crystal	theory	work of separation [J/m²]	shortest distance across [Å]	interface dipole [eV]
P63/mmc MoSe2(0001) on Cmcm Ta3N5(110)	r2SCAN+rVV10	0.541	2.88	-0.469